compound & space group & system & method & remark & γ$_{surf}$ [J/m^2] \\
\hline
RhCo4Al5 & P4/mmm & (101) surface, 11.2 Å film & r2SCAN & - & 2.55 \\
hexagonal Ca3 Ga3 Ge2 Mn1 & P-62m, no. 189 & (10-10) surface, 6.0 Å thick & HISS & doubtful: it includes the strain energy of another functional's geometry & 1.03 \\
tetragonal Ga1 Pd1 Y2 & P4/mmm, no. 123 & (110) surface, 9.9 Å thick & N12 & doubtful: it includes the strain energy of another functional's geometry & 1.22 \\
Y2RhGa3 & P63/mmc & (10-10) surface, 9.4 Å film & HSE06 & doubtful: it includes the strain energy of another functional's geometry & 1.15 \\
trigonal La2 Sr1 & P-3m1, no. 164 & (10-10) surface, 16.4 Å thick & HSE06 & doubtful: it includes the strain energy of another functional's geometry & 0.61 \\
tetragonal Ga1 Mg4 Sn5 & P4/mmm, no. 123 & (110) surface, 4.7 Å thick & PET-MAD-S 1.6 (machine-learned potential) & - & 0.46 \\
monoclinic Ge1 N2 Sr6 & C2/m, no. 12 & (010) surface, 10.5 Å thick & HSE12s & doubtful: it includes the strain energy of another functional's geometry & 0.41 \\
hexagonal magnesium boron nitride & P6$_{3}$/m, no. 176 & (0001) surface, 11.2 Å thick & r²SCAN+D4 & - & 0.91 \\
rhombohedral Ag6 Al1 In1 & R-3, no. 148 & (11-20) surface, 3.8 Å thick & HSE06 & doubtful: it includes the strain energy of another functional's geometry & 0.85 \\
monoclinic Ag1 Mo1 Zr6 & C2/m, no. 12 & (100) surface, 9.3 Å thick & BEEF-vdW & doubtful: it includes the strain energy of another functional's geometry & 1.60 \\
cubic Al1 Co2 Mn1 & Fm-3m, no. 225 & (110) surface, 9.9 Å thick & SevenNet-l3i5 (machine-learned potential) & - & 2.03 \\
rhombohedral Cd1 In1 Sb1 Se1 & R3m, no. 160 & (11-20) surface, 13.4 Å thick & r2SCAN & - & 0.35 \\
tetragonal N2 Na1 Ta1 & I-42d, no. 122 & (110) surface, 7.5 Å thick & PBEsol & - & 1.94 \\
Hf2ZrN2 & R3m & (11-20) surface, 8.0 Å film & PBEsol & - & 2.49 \\
tetragonal Hf1 O4 W1 & I4$_{1}$md, no. 109 & (110) surface, 9.6 Å thick & r²SCAN+rVV10 & - & 1.62 \\
hexagonal Sn2 V1 & P6$_{4}$22, no. 181 & (0001) surface, 7.3 Å thick & PBEsol & - & 1.07 \\